DFT results

Within PBEsol, a (001) film of PdAu2Cu2Zn2 (about 12 Å thick (on the ordered crystal's own axes), with In for the outermost Au) is found to have a calculated band gap Eg of 0.00 eV. Within PBEsol, the (010) surface plane of YZr5N6 (space group C2/m) (4.9 Å thick film) is found to have a work function Φ of 3.14 eV. Within BEEF-vdW, neutral antisite Ti on the Al sublattice (TiAl) in Ti2CuAl3 (space group P6_3/mmc) (36-atom simulation cell) is found to have an electronic density of states near the Fermi level (within about 0.4 eV) of 0.798 states/eV per atom, an electron spin polarization in an energy window around EF of -11.65 %, a net spin magnetization integrated over the cell of 6.742 Bohr magnetons and a largest local spin magnetic moment μ_spin of 0.481 Bohr magnetons. A sheet of ZrNbSe4 (space group P2/m) (1 layer) was studied in r²SCAN (remark: doubtful), where its work function Φ equals 5.17 eV.